r2SCAN molecular dynamics gives the recoil ejection of N from the surface of NH2/NH-terminated β-Si3N4(0001) (6.0 and 6.0 nm⁻², respectively) (kick along the outward normal to the N atom, which has 3 N-Si bonds to the surface and lies 2.10 Å below the highest atom, 1.50 nm² cell at 0 K, one trajectory after a recoil of 13.11 eV, the departing fragment being the kicked atoms with any ligands that hung on them, less any that have broken away) a rise of the leaving fragment at t = 136.35 fs of 3.51 Å, a rise of the leaving fragment at t = 167.79 fs of 4.01 Å and a rise of the leaving fragment at t = 197.65 fs of 4.51 Å.
r2SCAN molecular dynamics gives the recoil ejection of Cu from the surface of Cl-modified Cu(100) (7.9 Cl nm⁻² added to the bare surface) (kick along the outward normal to the Cu atom, which has 8 Cu-Cu and 2 Cu-Cl bonds to the surface and lies 1.66 Å below the highest atom, 1.01 nm² cell at 0 K, one trajectory after a recoil of 6.237 eV, the departing fragment being the kicked atoms with any ligands that hung on them, less any that have broken away) a rise of the leaving fragment at t = 13.53 fs of 0.58 Å, a rise of the leaving fragment at t = 24.96 fs of 1.02 Å, a rise of the leaving fragment at t = 40.33 fs of 1.56 Å, a rise of the leaving fragment at t = 53.88 fs of 2.01 Å, a rise of the leaving fragment at t = 70.95 fs of 2.54 Å and a rise of the leaving fragment at t = 89.69 fs of 3.08 Å.